Crystal & Space group & System & observed & Method & Result \\
\hline
ordered Sc0.4In0.6N & Imm2 & - & - & DFT-PBEsol & isotropic shear modulus μ (Hill approximation) 47.34 GPa; modulus of elasticity (Hill average) 127.7 GPa; ν (Hill average) 0.348; vL (polycrystal) 6.021 km s⁻¹; vt (polycrystal) 2.904 km s⁻¹ \\
Mn3Te4 (manganese telluride) & R-3m & - & - & rVV10 & isotropic shear modulus μ (Hill approximation) 15.58 GPa; modulus of elasticity (Hill average) 40.40 GPa; c11 66.43 GPa; c12 21.32 GPa; c13 19.66 GPa; c33 48.09 GPa \\
Ca3PdAs4 (calcium palladium arsenide) & Immm & - & - & PET-OMAD-S (machine-learned potential) & isotropic shear modulus μ (Hill approximation) 17.18 GPa; modulus of elasticity (Hill average) 46.98 GPa; ν (Hill average) 0.367; vL (polycrystal) 4.205 km s⁻¹; vt (polycrystal) 1.925 km s⁻¹; Debye characteristic temperature from elastic data 225.3 K \\
SrBe2N2 (strontium beryllium nitride) & I4/mcm & - & - & DFT-PBEsol & isotropic shear modulus μ (Hill approximation) 72.78 GPa; modulus of elasticity (Hill average) 179.0 GPa; c11 281.6 GPa; c12 162.3 GPa; c13 30.43 GPa \\
ordered Ta0.5Nb0.5Mo5 & C2/m & - & - & PET-MAD-S 1.6 (machine-learned potential) & isotropic shear modulus μ (Hill approximation) 91.50 GPa; modulus of elasticity (Hill average) 234.0 GPa; highest zone-center phonon frequency of the computed cell 231.6 cm⁻¹; energy relative to the composition-weighted average of NbMo5 and TaMo5 in their Cmmm forms -0.708 meV per atom; ν (Hill average) 0.279; vL (polycrystal) 5.298 km s⁻¹ \\
α-boron & - & at 10 GPa & B (phase not stated) at ambient pressure: shear modulus 170 GPa (296 K, fiber), Young's modulus 440 GPa (298 K) & PET-OMAD-S (machine-learned potential) & isotropic shear modulus μ (Hill approximation) 225.4 GPa; modulus of elasticity (Hill average) 506.2 GPa; c11 506.1 GPa; c12 77.04 GPa; c13 60.17 GPa; c33 612.5 GPa \\
ordered Zn0.5Cd0.5Br2 & P222_1 & - & - & PET-MAD-S 1.6 (machine-learned potential) & isotropic shear modulus μ (Hill approximation) 4.31 GPa; modulus of elasticity (Hill average) 11.12 GPa; ν (Hill average) 0.291; vL (polycrystal) 1.866 km s⁻¹; vt (polycrystal) 1.014 km s⁻¹; Debye characteristic temperature from elastic data 105.2 K \\
Mg2BeBN3 & P6_3/mmc & - & - & SevenNet-0 (machine-learned potential) & isotropic shear modulus μ (Hill approximation) 44.03 GPa; modulus of elasticity (Hill average) 117.7 GPa; c11 178.7 GPa; c12 97.39 GPa; c13 66.77 GPa; c33 271.2 GPa \\